DFT results

Si(111), with one H on each top Si atom, etch step (*Si)SiF3 + HF(g) → *SiH + SiF4(g) (HF breaking the last Si-Si back bond; once the site has reacted with 2 HF), 1.15 nm² cell by r2SCAN+rVV10 (remark: this method missed its lab check on barriers) => activation energy E_a, referenced to the adsorbed state 1.53 eV, transition-state energy vs. reactants at infinite separation 1.28 eV, barrier for the reverse step, starting from the adsorbed products 3.30 eV
amorphous InGaZnO4 quenched at 270 K/ps, Ga atom (bonded to 4 O; 3.66 Å from the defect) at an O vacancy holding one H (charge +1; as H on metal; the missing O was bonded to 2 In, 1 Ga and 1 Zn; nearest metals Ga at 1.8 Å, Zn at 2.2 Å, In at 2.6 Å, In at 2.8 Å and Ga at 3.3 Å) by LAK on r2SCAN geometries (remark: such values missed their lab check; a learned potential made the glass; the sign means little, as η is near 1) => C_Q(⁷¹Ga) -12.9 MHz
F at a subsurface interstitial site of Si-terminated Mo3Si(110), 1.5 F atoms/nm², most stable site up to 2.15 Å deep by rev-vdW-DF2 => maximal displacement magnitude among host atoms 0.71 Å, host strain energy E_strain 2.36 eV
the gas-phase dissociative ionization e⁻ + TaO2F → TaOF⁺ + O + 2 e⁻ by B2GP-PLYP-D3(BJ)//ωB97X-D3(BJ) (remark: not checked against measurements) => thermochemical threshold E_th(0 K) 14.98 eV